When molybdenum replacing silicon (Mo_Si) in 3C-silicon carbide (3C polytype, charge +1, spin 1/2, about D2d symmetry, nucleus: Si with 4 C at 1.88 to 1.89 Å, 5.34 Å from the atom with the most spin, mean of 8 alike) is calculated with DFT-HSE06 (remark: the isotropic part lacks core polarization), the ²⁹Si isotropic hyperfine coupling constant is -1.32 MHz and the axial spin-dipolar term b of the ²⁹Si A-tensor (A∥ = a_iso + 2b) is -0.11 MHz.